DFT results

revTPSS gives Ti6Si2C (P-62m) (remark: doubtful: it includes the strain energy of another functional's geometry) a formation energy referenced to the P$\bar{6}$2m phases of Ti$_{2}$Si and Ti$_{2}$C of -78.26 meV atom⁻¹.